Simulation summary

We ran HSE06 on Ag2 Cl3 K1 (space group Immm) and found that its calculated least direct gap is 3.77 eV.
We ran HSE06 on CdSiAs2 (cadmium silicon arsenide) (space group P-42c) and found that its calculated least direct gap is 0.59 eV, its density is 5.01 g/cm³ and its energy above competing phases is 59 meV/atom. As measured, CdSiAs2 (chalcopyrite, I-42d) has a band gap of 1.55 eV and a density of 5.12 g/cm³ (from lattice constants).